- Yb$_5$Si$_3$(10$\bar{1}$1) (space group P6$_3$/mcm, No. 193), film 7.1 angstroms in thickness: HISS (remark: doubtful: the cells may differ in a second way, such as a distortion that only some of them made, so their differences needn't come from the stated change) work function 3.27 eV